First-principles data

tetragonal AuGaSe2 in P42/m, tetragonal
functional: rSCAN
volume: 31.1 Å³ per atom